First-principles data

a mean-field microkinetic model on optB88-vdW//rev-vdW-DF2 (worse than guessing on published processes) run on thermal-mode ALD of CoSi2, step 1 CoCl2, step 2 SiH4, on the Si-terminated CoSi2(111) growth surface, doses: 10 Pa for 2 s then 100 Pa for 10 s, with 5 s purges (remark: this model missed its lab check; growth from the precursor alone may be false; some by-products' volatility is assumed; saturation is unsure, as dense layers rebuild the surface; unlimited, CVD-like growth from an endless supply of gas; the amount may depend on the film's assumed reach) finished: net growth per cycle (GPC) of Co at 300 °C = 47 atoms/nm², net growth per cycle (GPC) of Si at 300 °C = 93 atoms/nm², net growth per cycle (GPC) of Co at 400 °C = 38 atoms/nm², net growth per cycle (GPC) of Si at 400 °C = 76 atoms/nm²
a mean-field microkinetic model on r2SCAN+rVV10//rev-vdW-DF2 (worse than guessing on published processes) run on thermal ALD process for CoSi with Co(CO)3(NO) as the first precursor and SiH3Cl as the second reactant on Co- and Si-co-terminated CoSi(100), doses: 10 Pa for 2 s then 100 Pa for 10 s, with 5 s purges (remark: this model missed its lab check; growth from the precursor alone may be false; the model has no sink for the precursor's carbon, so any that stays limits growth; some by-products' volatility is assumed; saturation is unsure, as dense layers rebuild the surface; the slab's lower magnetic state isn't used; no growth of CoSi, with solid Si3N4 favoured; that may be false, as this functional puts deposition too far uphill; the precursor alone deposits more if its residues can form a compound; not yet steady) finished: net growth per cycle (GPC) of Co at 200 °C = 0.037 atoms/nm², net growth per cycle (GPC) of Si at 200 °C = 0.076 atoms/nm²